First-principles data

| crystal | space group | theory | remark | energy of mixing from Cu3BiS4 and Li3BiS4 in the I-42m structure [meV/atom] |
|---|---|---|---|---|
| LiCu<sub>2</sub>BiS<sub>4</sub> | No. 121 | TM | doubtful: it includes the strain energy of another functional's geometry | 11.20 |